{"formula": "Cs2BaCaZnSe4", "sg": "Cm", "xc": "LDA", "remark": "doubtful: it includes the strain energy of another functional's geometry", "energy of mixing from Cs2BaZn2Se4 and Cs2BaCa2Se4 in the C2/m structure [meV/atom]": 8.978}